Simulation summary

## FePSe (space group P21/c)
HSE06 results
minimum first-shell coordination distance d$_{min}$ of P: 2.287 Å
first-shell P bond distance (max.): 2.330 Å